First-principles data

DFT (r2SCAN) gives boron arsenide (F4̄3m) (under uniaxial compression along [100], all other stress components relaxed) a shortest B-As distance (among the unstrained crystal's neighbours, at the highest stress) of 2.06 Å and a longest B-As distance (among the unstrained crystal's neighbours, at the highest stress) of 2.06 Å.